Simulation summary

When AlGa3N2P2 in P3m1 (on the lattice of AlGa3N2As2) is calculated with r²SCAN (remark: doubtful: differences from other cells or methods may come from unequal k-meshes, smearings or other settings; without LO-TO splitting), the highest-frequency Γ mode without LO–TO splitting is 609 cm-1. We ran r²SCAN on Cu8PtNi in P4/m (+0.8% biaxial strain in the (001) plane) (remark: without LO-TO splitting) and found that its highest-frequency Γ mode without LO–TO splitting is 250 cm-1.